Computed values

Task: estimate the PBEsol on rescaled r2SCAN geometries result for C trapped at a vacancy of Os in OsAl (Pm-3m) (C next to 2 Al and 3 Os, including the vacancy's formation, C taken from diamond, removed Os referred to the pure element) (remark: not checked against measurements).
Answer: E_sol (no ZPE) 2.85 eV

Task: estimate the DFT (r2SCAN) result for an added Be atom in a-InGaZnO4 (+2 charge state, Fermi level at the middle of the gap, averaged over supercells using the most stable site in each) (remark: not checked against measurements; a learned potential made the glass).
Answer: solution energy with respect to elemental bulk Be -5.11 eV and solution energy relative to a free Be atom -8.90 eV

Q: What does r2SCAN+rVV10 give for one Ar atom in hydrogenated amorphous silicon (a-Si:H) containing 10% hydrogen (H12Si108 supercell) (most stable site in a single supercell, center 2.57 Å from the nearest unperturbed host atom, shortest guest–host distance d(Ar–H) = 2.65 Å) (remark: not checked against measurements; a learned potential made the glass)?
A: The incorporation energy E_inc (free-gas reference, negative means bound) is -0.23 eV and the solution-energy zero-point correction ΔE_ZPE is 0.01 eV.

Task: estimate the PBEsol on r2SCAN geometries result for an added Al atom in a-Zn2SiO4 (+1 charge state, Fermi level at the middle of the gap, averaged over supercells using the most stable site in each) (remark: not checked against measurements; a learned potential made the glass).
Answer: solution energy with respect to elemental bulk Al -3.87 eV and solution energy relative to a free Al atom -7.68 eV

Q: What does PBEsol on r2SCAN geometries give for the Au_Ti defect in TiN (Fm-3m) (remark: not checked against measurements)?
A: The solution energy of Au relative to bulk Au and bulk Ti is 8.51 eV.

Task: estimate the PBEsol on r2SCAN geometries result for an added Co atom in a-CaMgSi2O6 (q = 0, ensemble mean over amorphous models, lowest-energy site in each) (remark: not checked against measurements; a learned potential made the glass; this method may prefer other sites).
Answer: solution energy with respect to elemental bulk Co 3.06 eV and solution energy relative to a free Co atom -2.76 eV

Q: What does DD-PBE0 on r2SCAN geometries give for amorphous SiOₓ (x = 1.75) containing one interstitial Al atom (+3 charge state, Fermi level at the middle of the gap, averaged over supercells using the most stable site in each) (remark: not checked against measurements; the glass is a bond-switching model)?
A: The solution energy relative to a free Al atom is 2.11 eV.

Q: What does PBE0-D3(BJ) on r2SCAN+rVV10 geometries give for one He atom in amorphous sp² network of BN (most stable site in a single supercell, center 2.9 Å from the nearest unperturbed host atom, shortest guest–host distance d(He–B) = 2.90 Å) (remark: not checked against measurements; the glass is a bond-switching model)?
A: The incorporation energy E_inc (free-gas reference, negative means bound) is -0.03 eV.

Q: What does PBEsol on r2SCAN geometries give for an interstitial Rh atom in organosilicate glass (SiCOH) with CH3:Si = 1:1 (-1 charge state, Fermi level at the middle of the gap, averaged over supercells using the most stable site in each) (remark: not checked against measurements; the glass is a bond-switching model)?
A: The solution energy with respect to elemental bulk Rh is 4.40 eV and the solution energy relative to a free Rh atom is -2.28 eV.

Task: estimate the DFT (r2SCAN) result for Cu on B's site in TaB2 (P6/mmm) (remark: not checked against measurements; the ideal crystal is unstable in this method).
Answer: solution energy of Cu relative to bulk Cu and bulk B 0.95 eV

Task: estimate the r2SCAN on r2SCAN+rVV10 geometries result for one triplet O2 molecule in organosilicate glass (SiCOH) with CH3/Si = 1 (Si22C22O33H66 model) (most stable site in a single supercell, center 2.47 Å from the nearest unperturbed host atom, shortest guest–host distance d(O–H) = 2.75 Å) (remark: not checked against measurements; the glass is a bond-switching model; the search can miss sites where the gas takes an electron or reacts).
Answer: incorporation energy E_inc (free-gas reference, negative means bound) -0.06 eV

Task: estimate the PBEsol on r2SCAN geometries result for the Al_Ti defect in TiTaN2 (I4_1/amd) (ordered alloy) (remark: not checked against measurements).
Answer: solution energy of Al relative to bulk Al and bulk Ti 1.72 eV